First-principles data

Task: estimate the HSE06 + Boltzmann transport with a constant mean free path result for SnNi₄Sc (space group F-43m, No. 216) (at the r2SCAN equilibrium geometry) (remark: the same calculation in r2SCAN missed its lab check).
Answer: apparent carrier density from the size of the mean Hall coefficient at 295 K 3.84 ×10²² cm⁻³ and Hall mobility at 295 K per nm of mean free path 1.12 cm²/(V s)

Task: estimate the r²SCAN + SOC + Boltzmann transport with a constant mean free path result for ReNbSi (space group P-62m, No. 189) (at the r2SCAN equilibrium geometry) (remark: the same calculation in r2SCAN missed its lab check; so anisotropic that a polycrystal's value can lie far from the mean).
Answer: apparent carrier density from the size of the mean Hall coefficient at 295 K 4.01 ×10²² cm⁻³ and Hall mobility at 295 K per nm of mean free path 0.828 cm²/(V s)

Task: estimate the LAK + Boltzmann transport with a constant mean free path result for GaNiZr (space group P-62m, No. 189) (at the r2SCAN equilibrium geometry) (remark: the same calculation in r2SCAN missed its lab check; so anisotropic that a polycrystal's value can lie far from the mean; numerically unsure, as it hardly conducts in one direction).
Answer: apparent carrier density from the size of the mean Hall coefficient at 295 K 0.553 ×10²² cm⁻³

Task: estimate the r²SCAN + SOC + Boltzmann transport with a constant mean free path result for Sn₆Au₄K (space group Fddd, No. 70) (r2SCAN-relaxed structure, a < b < c) (remark: the same calculation in r2SCAN missed its lab check; so anisotropic that a polycrystal's value can lie far from the mean).
Answer: apparent carrier density from the size of the mean Hall coefficient at 295 K 0.708 ×10²² cm⁻³ and Hall mobility at 295 K per nm of mean free path 3.06 cm²/(V s)

Q: What does r²SCAN + Boltzmann transport with a constant mean free path give for InRhLu (space group Pnma, No. 62) (DFT-r2SCAN optimised structure, b_0 < a_0 < c_0) (remark: this method missed its lab check; so anisotropic that a polycrystal's value can lie far from the mean)?
A: The apparent carrier density from the size of the mean Hall coefficient at 295 K is 2.05 ×10²² cm⁻³ and the Hall mobility at 295 K per nm of mean free path is 1.73 cm²/(V s).

Q: What does r²SCAN + SOC + Boltzmann transport with a constant mean free path give for PbHgCa (space group P6₃/mmc, No. 194) (at the r2SCAN equilibrium geometry) (remark: the same calculation in r2SCAN missed its lab check)?
A: The apparent carrier density from the size of the mean Hall coefficient at 295 K is 1.41 ×10²² cm⁻³ and the Hall mobility at 295 K per nm of mean free path is 1.57 cm²/(V s).

Task: estimate the PBEsol + Boltzmann transport with a constant mean free path result for InAu₂Lu₂ (space group P4/mbm, No. 127) (at the r2SCAN equilibrium geometry) (remark: the same calculation in r2SCAN missed its lab check; so anisotropic that a polycrystal's value can lie far from the mean).
Answer: apparent carrier density from the size of the mean Hall coefficient at 295 K 5.16 ×10²² cm⁻³ and Hall mobility at 295 K per nm of mean free path 0.767 cm²/(V s)

Q: What does PBEsol + Boltzmann transport with a constant mean free path give for Ti6Si2B (space group P-62m) (r2SCAN structure) (remark: the same calculation in r2SCAN missed its lab check; so anisotropic that a polycrystal's value can lie far from the mean)?
A: The apparent carrier density from the size of the mean Hall coefficient at 295 K is 1.48 ×10²² cm⁻³.

Q: What does LAK + Boltzmann transport with a constant mean free path give for Sn₂Ta (space group Fddd, No. 70) (r2SCAN-relaxed structure, a < b < c) (remark: the same calculation in r2SCAN missed its lab check)?
A: The apparent carrier density from the size of the mean Hall coefficient at 295 K is 4.45 ×10²² cm⁻³ and the Hall mobility at 295 K per nm of mean free path is 0.746 cm²/(V s).

Q: What does r²SCAN + Boltzmann transport with a constant mean free path give for Ir₃Li (space group Imm2, No. 44) (r²SCAN meta-GGA geometry, axes labelled b, c, a from longest to shortest) (remark: this method missed its lab check)?
A: The apparent carrier density from the size of the mean Hall coefficient at 295 K is 4.39 ×10²² cm⁻³ and the Hall mobility at 295 K per nm of mean free path is 1.84 cm²/(V s).

Q: What does r²SCAN + Boltzmann transport with a constant mean free path give for Ga₂Cd₂Sr (space group I4/mmm, No. 139) (at the r2SCAN equilibrium geometry) (remark: this method missed its lab check)?
A: The apparent carrier density from the size of the mean Hall coefficient at 295 K is 3.40 ×10²² cm⁻³ and the Hall mobility at 295 K per nm of mean free path is 1.24 cm²/(V s).

Task: estimate the PBEsol + Boltzmann transport with a constant mean free path result for Be₁₇Zr₂ (space group R-3m, No. 166) (at the r2SCAN equilibrium geometry) (remark: the same calculation in r2SCAN missed its lab check).
Answer: apparent carrier density from the size of the mean Hall coefficient at 295 K 11.1 ×10²² cm⁻³ and Hall mobility at 295 K per nm of mean free path 0.306 cm²/(V s)

Task: estimate the r²SCAN + Boltzmann transport with a constant mean free path result for Sn₂Cu₂Sr (space group C2/m, No. 12) (r²SCAN geometry, b < c < a setting) (remark: this method missed its lab check).
Answer: apparent carrier density from the size of the mean Hall coefficient at 295 K 2.78 ×10²² cm⁻³ and Hall mobility at 295 K per nm of mean free path 1.43 cm²/(V s)

Task: estimate the LAK + Boltzmann transport with a constant mean free path result for Pd₃NaO₄ (space group Pm-3n, No. 223) (at the r2SCAN equilibrium geometry) (remark: the same calculation in r2SCAN missed its lab check).
Answer: apparent carrier density from the size of the mean Hall coefficient at 295 K 4.84 ×10²² cm⁻³ and Hall mobility at 295 K per nm of mean free path 0.590 cm²/(V s)

Task: estimate the LAK + Boltzmann transport with a constant mean free path result for Al₄Ba₇Ge₉ (space group Fmm2, No. 42) (relaxed using the r2SCAN functional, c the shortest axis and b the longest) (remark: the same calculation in r2SCAN missed its lab check; so anisotropic that a polycrystal's value can lie far from the mean).
Answer: apparent carrier density from the size of the mean Hall coefficient at 295 K 0.516 ×10²² cm⁻³ and Hall mobility at 295 K per nm of mean free path 1.87 cm²/(V s)

Task: estimate the HSE06 + Boltzmann transport with a constant mean free path result for Pb₃Zr₅ (space group P6₃/mcm, No. 193) (at the r2SCAN equilibrium geometry) (remark: the same calculation in r2SCAN missed its lab check).
Answer: apparent carrier density from the size of the mean Hall coefficient at 295 K 2.76 ×10²² cm⁻³ and Hall mobility at 295 K per nm of mean free path 0.758 cm²/(V s)

Q: What does r²SCAN + Boltzmann transport with a constant mean free path give for Heusler GaNbNi₂ (space group Fm-3m, No. 225) (at the r2SCAN equilibrium geometry) (remark: this method missed its lab check; the lattice has imaginary phonons at 295 K in one or more functionals)?
A: The apparent carrier density from the size of the mean Hall coefficient at 295 K is 2.08 ×10²² cm⁻³ and the Hall mobility at 295 K per nm of mean free path is 2.40 cm²/(V s).

Task: estimate the HSE06 + Boltzmann transport with a constant mean free path result for Sn₃GaZr₅ (space group P6₃/mcm, No. 193) (at the r2SCAN equilibrium geometry) (remark: the same calculation in r2SCAN missed its lab check; the mean Hall coefficient's sign depends on the scattering that is assumed; may not be converged; so anisotropic that a polycrystal's value can lie far from the mean).
Answer: apparent carrier density from the size of the mean Hall coefficient at 295 K 3.05 ×10²² cm⁻³ and Hall mobility at 295 K per nm of mean free path 0.910 cm²/(V s)

Q: What does LAK + Boltzmann transport with a constant mean free path give for D019 Ir₃Mo (at the r2SCAN equilibrium geometry) (remark: the same calculation in r2SCAN missed its lab check)?
A: The apparent carrier density from the size of the mean Hall coefficient at 295 K is 17.6 ×10²² cm⁻³ and the Hall mobility at 295 K per nm of mean free path is 0.379 cm²/(V s).

Q: What does r²SCAN + SOC + Boltzmann transport with a constant mean free path give for Ta₅Ge₃ (space group I4/mcm, No. 140) (at the r2SCAN equilibrium geometry) (remark: the same calculation in r2SCAN missed its lab check; the mean Hall coefficient's sign depends on the scattering that is assumed)?
A: The apparent carrier density from the size of the mean Hall coefficient at 295 K is 1.38 ×10²² cm⁻³ and the Hall mobility at 295 K per nm of mean free path is 1.11 cm²/(V s).

Q: What does PBEsol + Boltzmann transport with a constant mean free path give for Re₂Sc₅C₇ (space group Cmmm, No. 65) (relaxed using the r2SCAN functional, c the shortest axis and b the longest) (remark: the same calculation in r2SCAN missed its lab check; so anisotropic that a polycrystal's value can lie far from the mean)?
A: The apparent carrier density from the size of the mean Hall coefficient at 295 K is 0.897 ×10²² cm⁻³ and the Hall mobility at 295 K per nm of mean free path is 2.42 cm²/(V s).

Q: What does LAK + Boltzmann transport with a constant mean free path give for La2Zn5Pb (space group Cmcm) (r2SCAN structure, axes a < c < b) (remark: the same calculation in r2SCAN missed its lab check; so anisotropic that a polycrystal's value can lie far from the mean)?
A: The apparent carrier density from the size of the mean Hall coefficient at 295 K is 3.09 ×10²² cm⁻³ and the Hall mobility at 295 K per nm of mean free path is 0.737 cm²/(V s).

Q: What does r²SCAN + SOC + Boltzmann transport with a constant mean free path give for rock salt HfN (at the r2SCAN equilibrium geometry) (remark: the same calculation in r2SCAN missed its lab check)?
A: The apparent carrier density from the size of the mean Hall coefficient at 295 K is 5.57 ×10²² cm⁻³ and the Hall mobility at 295 K per nm of mean free path is 1.66 cm²/(V s).

Q: What does PBEsol + Boltzmann transport with a constant mean free path give for antiperovskite InSc₃N (at the r2SCAN equilibrium geometry) (remark: the same calculation in r2SCAN missed its lab check)?
A: The apparent carrier density from the size of the mean Hall coefficient at 295 K is 1.62 ×10²² cm⁻³ and the Hall mobility at 295 K per nm of mean free path is 1.91 cm²/(V s).

Q: What does HSE06 + Boltzmann transport with a constant mean free path give for TaMo2B2 (space group P4/mbm) (r2SCAN structure) (remark: the same calculation in r2SCAN missed its lab check)?
A: The apparent carrier density from the size of the mean Hall coefficient at 295 K is 2.90 ×10²² cm⁻³ and the Hall mobility at 295 K per nm of mean free path is 2.02 cm²/(V s).

Q: What does HSE06 + Boltzmann transport with a constant mean free path give for Ti₃B₄ (space group Immm, No. 71) (r2SCAN-relaxed structure, a < b < c) (remark: the same calculation in r2SCAN missed its lab check; so anisotropic that a polycrystal's value can lie far from the mean)?
A: The apparent carrier density from the size of the mean Hall coefficient at 295 K is 3.12 ×10²² cm⁻³ and the Hall mobility at 295 K per nm of mean free path is 1.35 cm²/(V s).

Task: estimate the r²SCAN + Boltzmann transport with a constant mean free path result for CsCl-type LiHg (space group Pm-3m) (r2SCAN structure) (remark: this method missed its lab check).
Answer: apparent carrier density from the size of the mean Hall coefficient at 295 K 9.74 ×10²² cm⁻³ and Hall mobility at 295 K per nm of mean free path 0.701 cm²/(V s)

Q: What does r²SCAN + Boltzmann transport with a constant mean free path give for CuAl2-type RhZr₂ (at the r2SCAN equilibrium geometry) (remark: this method missed its lab check; the lattice has imaginary phonons at 295 K in one or more functionals; the bands' parts of the mean Hall coefficient nearly cancel, so unequal scattering could change even its sign)?
A: The apparent carrier density from the size of the mean Hall coefficient at 295 K is 17.9 ×10²² cm⁻³ and the Hall mobility at 295 K per nm of mean free path is 0.322 cm²/(V s).

Q: What does PBEsol + Boltzmann transport with a constant mean free path give for NiZr₄P (space group P4/mcc, No. 124) (at the r2SCAN equilibrium geometry) (remark: the same calculation in r2SCAN missed its lab check)?
A: The apparent carrier density from the size of the mean Hall coefficient at 295 K is 3.10 ×10²² cm⁻³ and the Hall mobility at 295 K per nm of mean free path is 1.13 cm²/(V s).

Task: estimate the LAK + Boltzmann transport with a constant mean free path result for SrHg3 (space group P63/mmc) (r2SCAN structure) (remark: the same calculation in r2SCAN missed its lab check).
Answer: apparent carrier density from the size of the mean Hall coefficient at 295 K 3.41 ×10²² cm⁻³ and Hall mobility at 295 K per nm of mean free path 1.35 cm²/(V s)

Q: What does HSE06 + Boltzmann transport with a constant mean free path give for Ni₂GeP (space group Pbcm, No. 57) (r2SCAN-optimized geometry, lattice parameters a > b > c) (remark: the same calculation in r2SCAN missed its lab check)?
A: The apparent carrier density from the size of the mean Hall coefficient at 295 K is 15.6 ×10²² cm⁻³ and the Hall mobility at 295 K per nm of mean free path is 0.376 cm²/(V s).

Q: What does LAK + Boltzmann transport with a constant mean free path give for HfBe2 (space group P6/mmm) (r2SCAN structure) (remark: the same calculation in r2SCAN missed its lab check; the lattice has imaginary phonons at 295 K in one or more functionals)?
A: The apparent carrier density from the size of the mean Hall coefficient at 295 K is 3.79 ×10²² cm⁻³ and the Hall mobility at 295 K per nm of mean free path is 1.85 cm²/(V s).